Task: estimate the ωB97X-D3(BJ) result for the reactant complex of the gas-phase ligand exchange Rh(Me-amd)(CO)2 + Zn(C2H5)2 → Rh(C2H5)(CO)2 + Zn(Me-amd)(C2H5) (singlet; Me-amd: N,N'-dimethylacetamidinate).
Answer: S_rel (298 K, 1 bar, separated reactants as zero) -188.0 J/(mol K) and Σq_Hirshfeld (atoms of reactant 1) 0.21 e

Q: What does r2SCAN+rVV10 give for H-passivated Ge(111), one H per top Ge, with 14.4 nm⁻² O added by adsorption (1.25 nm² supercell) (remark: a rebuilt layer, which a real surface needn't reach)?
A: The number of severed backbonds in the slab cell is 21.